Within r2SCAN+SOC, Th3P4-type Np3As4 in I-43d is found to have a density of states within about 0.4 eV of the Fermi energy of 0.784 states/eV per atom, a maximum site-projected spin moment of 3.049 Bohr magnetons and a maximum absolute m_orb over all atomic sites of 1.615 Bohr magnetons. Measurements on it find an ordered moment of 1.7 μB (for Np, 0 K, Mössbauer spectroscopy).